Calculated properties

rutile-type TiO<sub>2</sub>, (100) film clamped to the lattice of RuO2, space group Pnn2, the ideal rutile cell's axes by DFT (PBEsol) (remark: the same calculation in r2SCAN+rVV10 missed its lab check; the cell is polar, so this may be a frozen ferroelectric's response; r2SCAN+rVV10 missed a lab check of how strain shifts anatase's soft mode; undoped rutile TiO2 comes out much too soft) => soft-mode frequency along a 166 cm-1, soft-mode frequency along b 175 cm-1, soft-mode frequency along c 230 cm-1, soft-mode share of the ionic permittivity along a 0.90, soft-mode share of the ionic permittivity along b 0.89, soft-mode share of the ionic permittivity along c 0.96
C-precovered Ru(0001) (3.9 C per nm²) with adsorbed RuF, surface cell area 1.02 nm² by optB88-vdW//rev-vdW-DF2 (remark: the same calculation in rev-vdW-DF2 missed its lab check on clean surfaces; the search may have missed a lower arrangement of the layer) => formation energy (against Ru(s), HF(g) and H2(g)) 0.30 eV, change in adsorption energy from the clean surface (positive if weaker) 0.18 eV
Cl⁻ production by DEA to gas-phase TiClBr<sub>2</sub> with TiBr<sub>2</sub> as the neutral fragment by B2GP-PLYP-D3(BJ)//ωB97X-D3(BJ) (remark: not checked against measurements) => thermochemical threshold energy at 0 K 0.93 eV
molybdenite (MoS<sub>2</sub>) [P6<sub>3</sub>/mmc, No. 194], P<sub>S</sub>–v<sub>S</sub> pair, 2H polytype, experimental lattice constants, charge state -1 by DFT (r2SCAN) (remark: such values missed their lab check, which had only other elements) => initial-state Mo 3d binding-energy shift from the perfect crystal (one atom 3.6 Å from the defect's centre) -0.46 eV, initial-state Mo 3d binding-energy shift from the perfect crystal (one atom 3.7 Å from the defect's centre) -0.68 eV, initial-state S 2p binding-energy shift from the perfect crystal (mean over 2 atoms 4.1 Å from the defect's centre) -0.33 eV, initial-state S 2p binding-energy shift from the perfect crystal (mean over 2 atoms 4.2 Å from the defect's centre) -0.39 eV, initial-state S 2p binding-energy shift from the perfect crystal (one atom 4.6 Å from the defect's centre) -0.33 eV, initial-state S 2p binding-energy shift from the perfect crystal (one atom 4.8 Å from the defect's centre) -0.39 eV